Within r2SCAN+D3, BiAl(BO3)2 (C2) is found to have a total width Δω of the hyperbolic spectral ranges of 482 1/cm and a wavenumber of the softest optical phonon of 123 1/cm.